Calculated properties

According to rev-vdW-DF2//r2SCAN+rVV10, the etch step (*Ge)(*GeH)2Ge• + XeF2(g) → (*Ge)(*GeH)2GeF + XeF(g) (the dangling bond taking F from XeF2) on H/Ge(110) at a coverage of one H on every top-layer Ge atom (in-plane cell area of 1.36 nm²) (remark: not checked against measurements; other bonds change too) has a reaction energy (from the separated reactants to the separated products) of -2.03 eV, a reaction energy (from the separated reactants to the adsorbed products, before desorption) of -4.35 eV and a desorption energy of the gaseous product of 2.32 eV. According to r2SCAN meta-GGA, interstitial chromium (Cr_i) diffusion in dititanium nitride (Ti2N) in P4_2/mnm (remark: not checked against measurements; a lower path may be missing) has a migration barrier (along [001]) of 0.27 eV, a upper bound on the migration barrier (in all three dimensions) of 2.03 eV and a solution energy at the highest saddle (against bulk Cr) of 5.19 eV. According to PBEsol on HSE06 geometries, Mn on Ga's site next to interstitial Be in wurtzite GaN in P63mc (charge +2, spin 2, about Cs symmetry) has a net spin on all the Be atoms of 0.02 electrons, a net spin on all the Ga atoms of 0.14 electrons, a net spin on all the Mn atoms of 3.60 electrons and a net spin on all the N atoms of 0.24 electrons. According to r2SCAN+rVV10//rev-vdW-DF2, the dissociation of adsorbed SiClF into adsorbed SiCl and F on the Co/Si-terminated CoSi2(110) surface (remark: the same calculation in rev-vdW-DF2 missed its lab check) has an activation barrier from the adsorbed reactant of 0.73 eV. At the r2SCAN meta-GGA level, interstitial rhodium (Rh_i) diffusion in molybdenum phosphide (MoP) in P-6m2 shows a Bader charge of Rh (in the lowest state) of -0.91 e, a magnetic moment of Rh (in the lowest state) of 0 μB, a relaxation volume (in the lowest state) of 20.5 Å³, a shortest Rh-P distance (in the lowest state) of 2.12 Å and a shortest Rh-Mo distance (in the lowest state) of 2.61 Å. At the HSE06 ΔSCF on r2SCAN+rVV10 geometries level, a Cl atom (in Cl2S, which has no bond to the surface; bonded to S; one of 2 alike) of reacted SOCl2 (split into Cl2S (with no bond to the surface) and O (on Si)) on dimerized Si(100) (2×1) with a monolayer of Cl, one on each dimer atom (surface coverage 0.85 nm⁻²) (remark: not checked against measurements; other products may be lower; less sure, as electrons probably drifted into a level that the hole pulls down) shows a core-level Cl 2p3/2 binding-energy shift (relative to Cl bonded to S in gaseous SOCl2) of -1.08 eV. At the r2SCAN+rVV10 level, MgCp2 adsorbed on amorphous Al2O3 with 7.2 F per nm² (adsorbed as the whole molecule, 0.90 per square nanometre) (remark: partly dissociated, with a bond stretched by over 18%; one small patch, and a learned potential made the glass; the surface is metastable, as it has a lower form; a bond of the surface opens) shows a shortest bond from adsorbate C to surface Al of 2.03 Å, a shortest bond from adsorbate Mg to surface F of 1.97 Å, a largest change in Mg-C bond length on adsorption of 1.401 Å and a largest change in C-C bond length on adsorption of -0.034 Å. According to PBEsol ΔSCF on HSE06 geometries, an O atom (bonded to 2 Si at 1.62 to 1.66 Å with an angle of 118°; 5.2 Å from the defect's centre; 1.2 Å into the amorphous SiO2 from the interface) at an O vacancy (charge -1; spin moment 1 μB; 2.5 Å into the monoclinic HfO2 from the interface) in a stack of m-phase HfO2(001) on an amorphous SiO2 layer (remark: atoms' shifts narrowly missed their lab check; one small model of the interface) has an initial-state part of the O 1s shift (relative to the same atom without the defect) of -0.24 eV and a final-state (screening) part of the O 1s shift (relative to the same atom without the defect) of 0.00 eV. According to LAK on r2SCAN geometries, an O atom (bonded to 2 In and 1 Ga at 1.83 to 2.19 Å) in amorphous In-Ga-Zn-O (In:Ga:Zn = 2:3:1) (undefected host, quenched structure no. 6) (remark: such values missed their lab check; a learned potential made the glass) has a quadrupole coupling C_Q of ¹⁷O of 5.08 MHz. According to TASK on r2SCAN geometries, GaSb (space group F-43m) doped with Ge to 1.1×10²¹ cm⁻³ (6.25% substitution of Sb) (neutral dopant repeated periodically, cell clamped at the dopant-free r2SCAN+rVV10 lattice, SO coupling ignored) (remark: not checked against measurements) has a Fermi level below the valence band edge of 0.408 eV and a Fermi level below the conduction band edge of 1.238 eV. According to r2SCAN meta-GGA, P on Si's site at the Si core of the basal 90° Shockley partial in SiC in P63mc (4H polytype, Burgers vector 1/3⟨1-100⟩, line along ⟨11-20⟩, glide plane (0001), core structure: glide set, with the single-period reconstruction, one defect per 12.3 Å of line) (remark: this method missed its lab check in Si) has a binding energy to the dislocation (positive if they attract, Fermi level 0.51 eV above the valence band) of 0.61 eV and a binding energy to the dislocation (positive if they attract, Fermi level 2.07 eV above the valence band) of 1.68 eV. According to rev-vdW-DF2, the surface reaction cyclo[CH(CH3)CH2CH2CH2CH2](ads) → cyclo[C(CH3)CH2CH2CH2CH2](ads) + H(ads) on ScSi(010) with Sc/Si termination (cell with c < a < b) (remark: this method missed its lab check) has an activation barrier from the adsorbed reactant of 1.10 eV and an energy of the transition state relative to the gas-phase reactant of 0.44 eV. According to r2SCAN ΔSCF on r2SCAN+rVV10 geometries, an N atom (bonded to 2 C and Hf; one of 2 alike) of intact adsorbed HfCp(NMe2)3 on bare Mo(110) slab (surface coverage 0.89 nm⁻²) (remark: its lab check passed, but had no case like this; partly dissociated, with a bond stretched by over 18%) has a core-level N 1s binding energy (from the Fermi level, calibrated to one measured line) of 397.90 eV. According to r2SCAN on HSE06 geometries, a defect pair of a boron-on-nitrogen antisite and a nitrogen-on-boron antisite in h-boron nitride (at the measured lattice, charge +1, spin 1/2, about Cs symmetry, nucleus: B with 2 N at 1.38 to 1.41 Å and 1 B at 1.69 Å, 2.41 Å from the atom with the most spin) (remark: in a test radical the isotropic part was over 25% off the all-electron value) has an isotropic ¹¹B hyperfine coupling a of -8.63 MHz and an axial ¹¹B hyperfine coupling b (A∥ = a + 2b) of -1.59 MHz. At the r2SCAN meta-GGA level, Au on Ti's site in tetragonal SrTiO3 in I4/mcm (net spin 1 μB at charge -2 and 0 μB at charge -3) (remark: one charge is never the lowest (negative U); a lower electronic state was found; one vibration describes it poorly; depends on the cell's size; may include a distortion of the host itself; such barriers missed their lab check, and real ones can be far lower) shows a classical capture barrier from the configuration-coordinate curves (electron capture at charge -2) of 0.53 eV, a Marcus capture barrier (electron capture at charge -2) of 0.12 eV, a classical capture barrier from the configuration-coordinate curves (hole capture at charge -3) of 0.07 eV and a Marcus capture barrier (hole capture at charge -3) of 0.02 eV. According to PBEsol on r2SCAN+rVV10 geometries, a short-circuited TiN(111)/Al0.86B0.14N(0001)/TiN(111) capacitor with a wurtzite film and Ti-terminated electrodes (single-domain film 8 cation planes thick, less abundant cation ordered in zigzag chains, TiN in the rock-salt structure strained to match the film) (remark: not checked against measurements; an interface reacted) has an out-of-plane electric field in the film (negative if it opposes the polarization) of 2.3 MV/cm. According to HSE06 on r2SCAN+rVV10 geometries, Ca/Mo-codoped ZrO2 in the antipolar Pbca phase, 6.25 cation% Ca and 6.25 cation% Mo (stress-free, Zr28Ca2Mo2O64 SQS supercell, one configuration) (remark: not checked against measurements) has an energy relative to the polar Pca21 phase of -1.3 meV per formula unit. At the RPBE//rev-vdW-DF2 level, AlCl3 on Al/Ni-terminated NiAl(110) with 8.5 preadsorbed CO per nm² (A = 0.94 nm²) (remark: the same calculation in rev-vdW-DF2 missed its lab check on clean surfaces) shows an adsorption energy (negative if bound) of 1.17 eV. According to r2SCAN-D4//ωB97X-D3(BJ), the gas-phase ligand exchange Rh(acac)(cod) + AlI3 → Rh(cod)I + Al(acac)I2 (acac: acetylacetonate, cod: 1,5-cyclooctadiene) (remark: not checked against measurements; a far lower saddle may exist) has a transition-state enthalpy at 298 K (relative to the separated reactants, singlet path, step 1 of 2) of -28.7 kJ/mol. At the r2SCAN+rVV10 level, a free-standing Hf0.5Zr0.5O2 slab (parent phase: antipolar orthorhombic Pbca, orientation: (100), cation layers: 6) (indexed using lattice parameters 10.0, 5.2 and 5.1 Å, Hf planes alternating with Zr planes, 1 exchange(s) of type O → 2 Cl per 27 Å² on each of the two surfaces) (remark: not checked against measurements) shows a spacing between cation layers 1 and 2 (counted from the surface, mean of both faces) of 2.329 Å, a spacing between cation layers 2 and 3 (counted from the surface, mean of both faces) of 2.700 Å and a spacing between cation layers 3 and 4 (counted from the surface, mean of both faces) of 2.314 Å. At the r2SCAN-D4/SMD//B3LYP-D4 with 12 explicit outer waters level, the aqueous equilibrium [Hf(HPO4)(H2O)6]²⁺ + H3PO4 ⇌ [Hf(H2PO4)2(H2O)6]²⁺ (ligand, in any protonation state: phosphate) (remark: not checked against measurements, and ωB97M-V/SMD's mean absolute error on binding constants is 2.5 log units) shows a log10 of the equilibrium constant at 25 °C of -1.1. At the harmonic transition-state theory on rev-vdW-DF2 level, the reaction MoO2Br2* + SiI3* → MoO2Br* + SiBrI3* on Si-terminated hexagonal MoSi2(10-11) (remark: this method missed its lab check on barriers; the surface itself rearranges; an adsorbate has partly split; close to its periodic image, so may depend on the cell's size; further bonds break past the saddle) shows a log10 of the forward rate constant in s⁻¹ (200 °C, per site at unit coverages) of -1.3, a log10 of the forward rate constant in s⁻¹ (300 °C, per site at unit coverages) of 1.1 and a log10 of the forward rate constant in s⁻¹ (400 °C, per site at unit coverages) of 2.7. According to LAK on r2SCAN geometries, an In atom (bonded to 5 O; 2.86 Å from the defect) at an O vacancy holding two H (charge +2; as one H on metal and a hydroxyl; the missing O was bonded to 3 In; nearest metals In at 2.0 Å, In at 2.3 Å, In at 2.7 Å, Zn at 2.8 Å and In at 3.5 Å) in amorphous In-Zn-O with In:Zn = 5:1 (remark: such values missed their lab check, which had only other elements; a learned potential made the glass) has a quadrupole coupling C_Q of ¹¹⁵In of 200 MHz. At the rev-vdW-DF2 level, ferromagnetic Ni(100) with one Ni atom at a depth of 5.2 Å replaced by Ga (remark: this method missed its lab check on pure metals) shows a substitution energy (Ga taken from gaseous GaH3 minus 3/2 H2, Ni returned to ferromagnetic solid Ni) of -2.53 eV. According to transition-state theory on HSE06-D3(BJ)//r2SCAN+rVV10 with a ωB97M-V cluster correction, the etch step (*O)3SiBr + HF(g) → (*O)3SiF + HBr(g) (HF replacing Br) on α-cristobalite SiO2(101) with 4.9 single silanols per nm² (1.63 nm² cell) (remark: r2SCAN+rVV10 missed its lab check on barriers) has a log10 of the rate constant of crossing the barrier in s⁻¹ (from the adsorbed state, 25 °C) of -16.1, a log10 of the rate constant of crossing the barrier in s⁻¹ (from the adsorbed state, 250 °C) of -3.9 and a log10 of the rate constant of crossing the barrier in s⁻¹ (from the adsorbed state, 600 °C) of 2.6. According to RPBE, Mn at the coincidence boundary between Rh (111) and Ti (0001) (one solute atom per 1.00 nm², with Ti strained 1.6% and 1.6% to fit a 16:13 surface-cell match at 13.9° rotation) (remark: the same calculation in r2SCAN missed its lab check; an idealized interface, with no sites tried inside the Ti; the conductor would break within itself first) has a Rice-Wang change in the work of separation per solute atom (negative if embrittling) (solute on the Ti fracture surface) of 1.21 eV. At the PBE0-D3(BJ)/SMD//B3LYP-D4 level, Si-Si bond cleavage in SiH2(SiH3)-SiH3 (a cluster model of silicon) by F⁻ in aqueous solution (1 M etchant, 6 more waters treated explicitly, associative channel) (remark: this method missed its lab check) shows a Gibbs energy barrier at 25 °C (largest rise from the reactants or any minimum reached first) of 108.9 kJ/mol and a log10 of the Eyring rate per bond in s⁻¹ (25 °C, 1 mol/L of etchant) of -6.3. According to TASK, near-interface N_O in an a-HfO2/a-In3GaZn2O8 stack (within non-crystalline In3GaZn2O8, 6.4 Å from interface no. 1) (remark: one site in one model; a metastable level in HSE06; the glass itself may hold the carrier; includes a wider rearrangement of the stack; its depth differs with its charge; the same calculation in HSE06 missed its lab check) has a transition level above valence band of amorphous In3GaZn2O8 (+4/+3) of 0.07 eV. At the LAK on r2SCAN geometries level, an O atom (bonded to 3 Ga at 1.89 to 1.96 Å) in amorphous In-Ga-O with In:Ga = 1:2 (undefected host, quenched structure no. 8) (remark: such values missed their lab check; a learned potential made the glass) shows a quadrupole coupling C_Q of ¹⁷O of 3.96 MHz. According to DD-PBE0 on HSE06 geometries, Be on C's site next to O on C's site in C in Fd-3m (charge +1, spin 1/2, about Cs symmetry, nucleus: C with 3 C at 1.50 to 1.51 Å and 1 Be at 1.75 Å, with the most spin) has an isotropic ¹³C hyperfine coupling a of 61.0 MHz, an axial ¹³C hyperfine coupling b (A∥ = a + 2b) of 36.5 MHz and a net spin on the atom (in its Voronoi cell) of 0.293 electrons. At the HSE06-D3(BJ)//r2SCAN+rVV10 level, the etch step (*Ge)SiCl3 + Cl(g) → *Ge• + SiCl4(g) (Cl• breaking the last Si-Ge back bond, from the Si side; once the site has reacted with 2 Cl2) on Si0.5Ge0.5(100)-(2×1), with one Cl on each dimer atom (at a site where one Si atom starts bonded to Cl at 2.07, Cl at 2.07, Cl at 2.09, Cl at 2.68, Ge at 2.55 Å, 1.22 nm² cell) (remark: not checked against measurements; includes the strain of a crowded layer; one random arrangement of the alloy; other bonds change too) shows a desorption energy of the gaseous product of 0.40 eV. According to transition-state theory on ωB97M-V//r2SCAN+rVV10, the reaction O-H* + O-ZrBr3* → (O)2ZrBr2* + HBr (later ligand exchange; following O-H* + ZrBr4 → O-ZrBr3* + HBr; the grafted Zr is bonded to two O and one OH of the surface) on monoclinic ZrO2(-111) with a bridging hydroxyl coverage of 4.5 OH/nm² (surface supercell of 1.33 nm²) (remark: r2SCAN+rVV10 missed its lab check on barriers; may be largely strain; the products lie above the transition state; the saddle may be that of another motion) has a log10 of the rate constant of crossing the barrier in s⁻¹ (from an intermediate, 100 °C) of -14.6, a log10 of the rate constant of crossing the barrier in s⁻¹ (from an intermediate, 200 °C) of -8.7, a log10 of the rate constant of crossing the barrier in s⁻¹ (from an intermediate, 300 °C) of -4.8 and a log10 of the rate constant of crossing the barrier in s⁻¹ (from an intermediate, 400 °C) of -2.1.